With LAK on r²SCAN geometries, we obtain for an O atom (bonded to 1 Ga and 3 Zn; 2.89 Å from the defect) at interstitial H (charge -1; as a hydroxyl; nearest metals Zn at 2.5 Å, Ga at 2.5 Å, Zn at 2.5 Å, Ga at 2.6 Å and Ga at 3.0 Å) in amorphous ternary oxide containing gallium and zinc in a mole ratio of 1 to 1 (remark: such values missed their lab check; a learned potential made the glass; metals trap two of the electrons; includes a lasting rearrangement of the glass) a ¹⁷O NMR quadrupolar coupling parameter C_Q of 4.40 MHz. Calculations on an O atom (bonded to 2 In and 2 Ga; 3.87 Å from the defect) at an O vacancy holding one H (charge -1; as H on metal; the missing O was bonded to 4 In; nearest metals In at 2.1 Å, In at 2.2 Å, In at 2.3 Å, In at 2.4 Å and Ga at 2.7 Å) in amorphous ternary oxide containing indium and gallium in a mole ratio of 2 to 1 with DFT-r2SCAN (remark: such values missed their lab check; a learned potential made the glass; it may ionize in a larger cell; metals trap two of the electrons, and in HSE06 such forms are almost never as stable as charge +1) yield a ¹⁷O NMR quadrupolar coupling parameter C_Q of 3.44 MHz and an asymmetry η_Q of the quadrupole coupling tensor of 0.58. With HSE06 on r²SCAN geometries, we obtain for an O atom (bonded to 1 Ga and 2 Zn; 3.32 Å from the defect) at an O vacancy (charge +2; the missing O was bonded to 3 Ga; nearest metals Ga at 2.1 Å, Ga at 2.1 Å, Ga at 2.6 Å, Ga at 2.8 Å and Zn at 2.9 Å) in amorphous ternary oxide containing gallium and zinc in a mole ratio of 2 to 1 (remark: such values missed their lab check; a learned potential made the glass) a ¹⁷O NMR quadrupolar coupling parameter C_Q of 3.69 MHz. With LAK on r²SCAN geometries, we obtain for an O atom (neighbours Ga at 1.83 Å (which has 5 O), Ga at 1.90 Å (4 O), Zn at 1.99 Å (4 O); 1.79 Å from the defect) at an O vacancy with one H 3.9 Å away (charge -1; as H on metal; the missing O was bonded to 2 Ga and 2 Zn; the metals nearest to the vacant site are Ga at 1.4 Å, Ga at 1.7 Å, Ga at 2.1 Å, Ga at 3.0 Å and Ga at 3.6 Å) in amorphous Ga-Zn oxide (Ga:Zn = 5:1) (remark: such values missed their lab check; a learned potential made the glass; metals trap two of the electrons) a ¹⁷O NMR quadrupolar coupling parameter C_Q of 4.45 MHz and an asymmetry η_Q of the quadrupole coupling tensor of 0.37.